Within r²SCAN+rVV10, Rb₄Ac₃PuS₈ [R3̄m] is found to have a saturation magnetization of 0.12 T.

Within r²SCAN, HfTi₂MnCo₈ [R3m] is found to have a volume of 12.7 Å^3/atom.

Within r²SCAN+rVV10, GaTeI [Pmn2₁] is found to have a volume of 34.8 Å^3/atom.

Sr₄Cu₃Ag [Pmm2] was studied in r²SCAN, where its single-crystal elastic constant C44 equals 20.2 GPa, its single-crystal elastic constant C55 equals 19.7 GPa and its single-crystal elastic constant C66 equals 16.4 GPa.